Calculated properties

Crystal & System & Functional & Remark & Result \\
\hline
hexagonal GaN & complex formed by S incorporated on the N sublattice and Zn incorporated on the Ga sublattice ($\mathrm{S_{N}}$–$\mathrm{Zn_{Ga}}$), charge 0, atom: S with 3 Ga at 2.23 to 2.24 Å and 1 Zn at 2.27 Å, part of the defect & PBEsol ΔSCF on r2SCAN geometries & such values missed their lab check, which had only other elements & ΔE$_{B}$(S 2p) relative to S_N (q = +1) -0.68 eV \\
TiN(100) slab, bare before N was replaced by 3 Cl at 2.8 per nm² & recoil ejection of TiCl from the surface, outward-normal kick to the whole TiCl group incl. shared ligands, 1 Ti-N, 3 Ti-Cl and 1 Cl-Ti bonds to the surface, Ti 0.48 Å below the highest atom, 0.71 nm² cell, 0 K & RPBE on r2SCAN geometries & not checked against measurements & energy required to fully detach neutral TiCl without re-optimisation of either fragment 6.92 eV \\
GaSb-I & complex formed by Si incorporated on the Sb sublattice and a Sb monovacancy ($\mathrm{Si_{Sb}}$–$\mathrm{V_{Sb}}$), charge 0, atom: Ga with 1 Si at 2.39 Å and 2 Sb at 2.64 Å, 2.4 Å from the defect & r2SCAN & - & ground-state Bader charge of Ga 0.24 e; defect-induced change in the Bader charge on gallium -0.07 e \\
amorphous gallium-zinc oxide (5:1 Ga:Zn) & Ga atom (bonded to 4 O; to 5 O without the defect; 2.25 Å from the defect) at an O vacancy (charge 0; the missing O was bonded to 3 Ga; nearest metals Ga at 1.6 Å, Ga at 1.7 Å, Ga at 2.3 Å, Ga at 3.2 Å and Ga at 3.3 Å) & LAK on r2SCAN geometries & such values missed their lab check; a learned potential made the glass; includes a lasting rearrangement of the glass & ⁷¹Ga C_Q 28.8 MHz \\
diamond cubic Si & complex formed by substitutional Sb and substitutional Te ($\mathrm{Sb_{Si}}$–$\mathrm{Te_{Si}}$), q = 0, S = 1/2, approximately C_3v symmetry & PBEsol on HSE06 geometries & the cell is far too small for this state & combined contribution of all antimony atoms to the net spin magnetisation 0.01 electrons; combined contribution of all silicon atoms to the net spin magnetisation 0.96 electrons; combined contribution of all tellurium atoms to the net spin magnetisation 0.03 electrons \\
amorphous multicomponent oxide with In, Ga and Zn cations in a mole ratio of 3:2:1 & O atom (bonded to 3 In; 3.55 Å from the defect) at interstitial H (charge -1; as a hydroxyl; nearest metals Zn at 2.4 Å, Ga at 2.4 Å, Ga at 2.5 Å, Ga at 2.7 Å and In at 2.9 Å) & r2SCAN & such values missed their lab check; a learned potential made the glass; metals trap two of the electrons, and in HSE06 such forms are almost never as stable as charge +1; includes a lasting rearrangement of the glass & nuclear quadrupole coupling constant C_Q of ¹⁷O 3.85 MHz; quadrupolar asymmetry parameter η$_{Q}$ 0.39 \\
Si0.5Ge0.5(100)-(2×1), with one H on each dimer atom & N atom (in C6H18AlN3; bonded to 2 C and Al, and to Si of the surface) of reacted Al(NMe2)3 (inserted into a surface Ge-Si bond), coverage 0.82 per nm² & r2SCAN on r2SCAN+rVV10 geometries & one random arrangement of the alloy; other products may be lower & ground-state Bader charge of N -1.59 e; net Bader charge of the core-ionized nitrogen atom, core-hole charge included -1.38 e; adsorbate Bader electron gain in the core-hole state (overstates charge transfer) 0.24 \\
free-standing TiO$_{2}$ in the rutile structure (P42/mnm, (110) slab, thickness = 6 cation layers) & (2×1) surface supercell, unpassivated, 2 Nd_Ti + 1 V_O per 38 Å², dopants in the top cation layer & LDA on r2SCAN+rVV10 geometries & not checked against measurements & solution energy (taking up hexagonal Nd2O3 and giving off rutile TiO2) 0.274 eV per Nd; ΔE$_{vac}$(doped) − ΔE$_{vac}$(undoped) with ΔE$_{vac}$ taken as dopant-side face minus far face 0.05 eV \\